DFT results

Calculations on Cu₆AgSn in P-6m2 with r²SCAN yield a L* of 86, an a* (CIELAB colour) of 6, a CIELAB yellow-blue coordinate b* of 8 and a CIELAB chroma of 10.
Calculations on Mn2IrPt9 in P4/mmm with r²SCAN yield an orbital-resolved DOS at E_F for Mn 3d (eV⁻¹ per Mn atom) of 0.21, an orbital-resolved DOS at E_F for Ir 5d (eV⁻¹ per Ir atom) of 1.34 and an orbital-resolved DOS at E_F for Pt 5d (eV⁻¹ per Pt atom) of 0.96.
Calculations on Pd₃Au₂Bi in P-3m1 with r²SCAN yield a real part of the dielectric function at 633 nm of -0.58 and an imaginary part of the relative permittivity at 633 nm of 18.
Calculations on NaAg₂Be₂F₇ in R32 with r²SCAN yield a principal EFG component V_zz at the Be site of 0.49 ×10²¹ V/m², a η of the EFG at Be of 0.00, an absolute value of eQV_zz/h at the beryllium nucleus of 0.624 MHz and a highest ν_NQR(Be) of 0.312 MHz.
With r²SCAN, we obtain for Ag2Mn2GeS6 in C2/m a mean combined spin moment of each Mn atom and the polarization it induces of 3.92 μB.
Calculations on Na₃WH₈ in I-42m with r²SCAN yield a cell volume per atom of 10.4 Å^3/atom.
Calculations on Ca₃Au₃Ga in C2/m with r²SCAN yield a calculated band gap of 0.00 eV.
Calculations on Cu₁₂ZnAl₃ in P4/mmm with r²SCAN yield a real part of the dielectric function at 633 nm of -12 and an imaginary part of the relative permittivity at 633 nm of 2.4.
With r²SCAN, we obtain for η-carbide Mo₆Ni₆C an E_form of -0.08 eV/atom.
With r2SCAN+rVV10, we obtain for Bi₂OS₂ in Ibam a S 3p electron count per atom (filled states) of 4.7 and an occupied S 3p band centre relative to the VBM of -1.86 eV.
With r²SCAN, we obtain for CsCl-type LuCd in Pm-3m a R at λ = 450 nm of 49 %, a R at λ = 550 nm of 52 %, a R at λ = 633 nm of 54 % and a R at λ = 650 nm of 54 %.
With r²SCAN, we obtain for CeMnON in Pmc2₁ an absolute value of eQV_zz/h at the oxygen nucleus of 2.34 MHz, a highest ν_NQR(O) of 0.672 MHz, a principal EFG component V_zz at the N site of 1.06 ×10²¹ V/m², a η of the EFG at N of 0.52, an absolute value of eQV_zz/h at the nitrogen nucleus of 0.525 MHz and a highest ν_NQR(N) of 0.462 MHz.